Computed values

| Crystal | Space group | Method | Result |
|---|---|---|---|
| hexagonal Hf5O6Zr | P-6, no. 174 | DFT-r2SCAN | V/N 12.5 A^3/atom |
| rhombohedral Pb2Si3 | R-3m, no. 166 | BEEF-vdW | D(E) averaged from about 0.2 eV below to about 0.2 eV above EF 0.103 states/eV per atom |